Calculated properties

At the DFT (r2SCAN) level, the (0 0 1) surface plane of RuTl₂Cl₂Br₄ [C2/m, #12] (11.7 Å thick) shows a specific surface energy of 0.09 J/m². At the DFT (r2SCAN) level, Ga substituting for Al in Mn4AlGe [Pmc21] (1 in 4) (remark: doubtful: the cells may differ in a second way, such as a distortion that only some of them made, so their differences needn't come from the stated change) shows a lattice parameter a of 4.196 Å, a cell parameter along the b axis of 8.013 Å, a lattice parameter c of 5.080 Å and an atomic volume change ΔΩ/Ω0 of 2.193 %. At the hybrid DFT (HSE06) level, the (112̄0) surface plane of AlGaTi₄N₂ [P6̄m2, #187] (5.9 Å thick) (remark: doubtful: it includes the strain energy of another functional's geometry) shows a specific surface energy of 2.29 J/m². At the DFT-PBEsol level, a neutral Ga-on-La antisite in Ga₂Zr₂La [I4/mmm, #139] (25-atom cell, μi = μi(pure element)) shows a formation energy E_f of 3.04 eV.